Computed values

| Compound | Symmetry | Case | Method | Remark | Result |
|---|---|---|---|---|---|
| (100)-oriented SnPd5 surface | C2/m, No. 12 | film 16.5 angstroms in thickness | r2SCAN | - | density of states within about 0.2 eV of the Fermi energy 0.686 states/eV per atom |
| (110)-oriented Cu3NiSc4 surface | P4/mmm, No. 123 | film 6.7 angstroms in thickness | HSE06 | - | density of states within about 0.2 eV of the Fermi energy 0.670 states/eV per atom |
| (110)-oriented ZnTiZr4 surface | P4/mmm, No. 123 | film 8.7 angstroms in thickness | r2SCAN | - | density of states within about 0.2 eV of the Fermi energy 1.411 states/eV per atom |
| (100)-oriented Cu7Ag surface | I4/mmm, No. 139 | film 3.7 angstroms in thickness | r2SCAN | doubtful | density of states within about 0.2 eV of the Fermi energy 0.182 states/eV per atom |
| (110)-oriented AlRhIrMg surface | F-43m, No. 216 | film 10.7 angstroms in thickness | r2SCAN+SOC | doubtful | density of states within about 0.2 eV of the Fermi energy 0.418 states/eV per atom |
| ReMoS3Te | Pm, No. 6 | sheet, 3 ML | rVV10 | doubtful: the cells may differ in a second way, such as a distortion that only some of them made, so their differences needn't come from the stated change | density of states within about 0.2 eV of the Fermi energy 0.629 states/eV per atom |
| (100)-oriented AlGa2LaMg surface | I-4m2, No. 119 | film 4.3 angstroms in thickness | LDA | - | density of states within about 0.2 eV of the Fermi energy 0.642 states/eV per atom |
| (110)-oriented Sc5GeS4 surface | I4/m, No. 87 | film 11.7 angstroms in thickness | LDA | - | density of states within about 0.2 eV of the Fermi energy 0.520 states/eV per atom |
| (110)-oriented CoIrTi4 surface | P4/mmm, No. 123 | film 8.5 angstroms in thickness | PBEsol | - | density of states within about 0.2 eV of the Fermi energy 1.160 states/eV per atom; maximum atom-resolved spin moment 0.000 μ_B |
| (10-10)-oriented AlAgY surface | P-62m, No. 189 | film 6.2 angstroms in thickness | r2SCAN | doubtful | density of states within about 0.2 eV of the Fermi energy 0.779 states/eV per atom |
| (100)-oriented GaIn2Te3 surface | C2/m, No. 12 | film 6.4 angstroms in thickness | r2SCAN | - | density of states within about 0.2 eV of the Fermi energy 0.382 states/eV per atom |
| HfZr4Zn | P4/mmm | - | HSE06 | - | density of states within about 0.2 eV of the Fermi energy 1.031 states/eV per atom |
| (0001)-oriented IrFe3 surface | R-3m, No. 166 | film 4.3 angstroms in thickness | PBEsol | - | density of states within about 0.2 eV of the Fermi energy 1.138 states/eV per atom; spin polarization around the Fermi energy -16.59 %; maximum atom-resolved spin moment 2.937 μ_B |
| (100)-oriented Pd4Pt4Mg surface | I4/mmm, No. 139 | film 8.3 angstroms in thickness | PBEsol | - | density of states within about 0.2 eV of the Fermi energy 1.570 states/eV per atom |
| Ti2Ni2GeSi | Pmc21 | (110) surface, 9.7 Å film | BEEF-vdW | - | density of states within about 0.2 eV of the Fermi energy 0.869 states/eV per atom |
| (100)-oriented Ga5Co2Hf surface | I4/mmm, No. 139 | film 9.8 angstroms in thickness | r2SCAN | - | density of states within about 0.2 eV of the Fermi energy 0.422 states/eV per atom; spin polarization around the Fermi energy -12.46 %; maximum atom-resolved spin moment 1.579 μ_B |